First-principles data

- rhombohedral Zr4AcLa3O14 in R-3m, #166: r²SCAN average Bader volume of La 18.4 Å³, average Bader volume of Ac 20.7 Å³, average Bader volume of Zr 10.2 Å³, average Bader volume of O 14.6 Å³
- Zr2BS in P63/mmc: r²SCAN average Bader volume of Zr 13.3 Å³, average Bader volume of B 17.3 Å³, average Bader volume of S 22.2 Å³
- SrLaMnTiO6 in P1: r²SCAN+U average Bader volume of Sr 15.3 Å³, average Bader volume of La 17.7 Å³, average Bader volume of Mn 7.5 Å³, average Bader volume of Ti 6.7 Å³, average Bader volume of O 12.3 Å³
- tetragonal Sn2ZnAgBa in I-4m2, #119: r²SCAN average Bader volume of Ba 28.1 Å³, average Bader volume of Ag 24.1 Å³, average Bader volume of Zn 19.9 Å³, average Bader volume of Sn 30.2 Å³
- Ca3ZnMnO6 in R-3c: r²SCAN+U average Bader volume of Ca 11.3 Å³, average Bader volume of Zn 10.0 Å³, average Bader volume of Mn 6.4 Å³, average Bader volume of O 12.8 Å³
- rhombohedral Sn2AuPd4Ca in R-3m, #166: r²SCAN average Bader volume of Ca 11.9 Å³, average Bader volume of Pd 18.8 Å³, average Bader volume of Au 18.5 Å³, average Bader volume of Sn 19.0 Å³
- orthorhombic AuCs2IF8 in Immm, #71: r²SCAN average Bader volume of Cs 34.3 Å³, average Bader volume of Au 16.6 Å³, average Bader volume of I 25.9 Å³, average Bader volume of F 15.5 Å³
- tetragonal Ga2ZnRh4Y in P4/mmm, #123: r²SCAN average Bader volume of Y 12.3 Å³, average Bader volume of Rh 17.6 Å³, average Bader volume of Zn 10.8 Å³, average Bader volume of Ga 12.7 Å³
- orthorhombic AgZr3C in Cmcm, #63: r²SCAN average Bader volume of Zr 16.3 Å³, average Bader volume of Ag 27.5 Å³, average Bader volume of C 15.3 Å³
- Hf2Fe5GeB2 in P4/mbm: r²SCAN average Bader volume of Hf 12.2 Å³, average Bader volume of Fe 11.7 Å³, average Bader volume of Ge 15.6 Å³, average Bader volume of B 9.1 Å³
- monoclinic NbTi3C in C2/m, #12: r²SCAN average Bader volume of Ti 11.9 Å³, average Bader volume of Nb 24.9 Å³, average Bader volume of C 14.1 Å³
- triclinic LaTaO6Te in P-1, #2: r²SCAN average Bader volume of La 18.1 Å³, average Bader volume of Ta 9.6 Å³, average Bader volume of Te 17.2 Å³, average Bader volume of O 14.2 Å³
- triclinic C7H14N2O4 in P-1, #2: r²SCAN+rVV10 average Bader volume of C 8.9 Å³, average Bader volume of H 4.5 Å³, average Bader volume of O 17.9 Å³, average Bader volume of N 11.2 Å³
- monoclinic Bi14O24S in Cm, #8: r²SCAN average Bader volume of Bi 20.5 Å³, average Bader volume of S 3.6 Å³, average Bader volume of O 15.2 Å³
- triclinic SrMo3B4O12 in P1, #1: r²SCAN+U average Bader volume of Sr 16.4 Å³, average Bader volume of Mo 12.0 Å³, average Bader volume of B 1.5 Å³, average Bader volume of O 13.8 Å³
- monoclinic AlCsP2S7 in C2, #5: r²SCAN+rVV10 average Bader volume of Cs 37.2 Å³, average Bader volume of Al 4.7 Å³, average Bader volume of P 10.2 Å³, average Bader volume of S 30.0 Å³
- Cs2Fe(CO3)2 in C2/m: r²SCAN+U average Bader volume of Cs 31.9 Å³, average Bader volume of Fe 10.1 Å³, average Bader volume of C 3.4 Å³, average Bader volume of O 14.8 Å³
- orthorhombic GaBa3O in Pnma, #62: r²SCAN+rVV10 average Bader volume of Ba 30.1 Å³, average Bader volume of Ga 48.7 Å³, average Bader volume of O 16.3 Å³
- InSn2Te4 in I-42d: r²SCAN+rVV10 average Bader volume of In 23.1 Å³, average Bader volume of Sn 23.8 Å³, average Bader volume of Te 41.5 Å³
- Mn3Ge2 in R-3m: r²SCAN average Bader volume of Mn 11.9 Å³, average Bader volume of Ge 19.8 Å³
- monoclinic ZrInSe2 in C2/m, #12: r²SCAN+rVV10 average Bader volume of In 31.5 Å³, average Bader volume of Zr 13.5 Å³, average Bader volume of Se 29.6 Å³
- tetragonal PtCoSc2 in P4/mmm, #123: r²SCAN average Bader volume of Sc 10.4 Å³, average Bader volume of Co 19.8 Å³, average Bader volume of Pt 26.6 Å³
- triclinic C18H20Au2N8 in P-1, #2: r²SCAN+rVV10 average Bader volume of Au 28.8 Å³, average Bader volume of C 9.4 Å³, average Bader volume of N 16.9 Å³, average Bader volume of H 5.3 Å³
- cubic RuMg23Y6 in Fm-3m, #225: r²SCAN average Bader volume of Y 21.1 Å³, average Bader volume of Mg 24.6 Å³, average Bader volume of Ru 38.5 Å³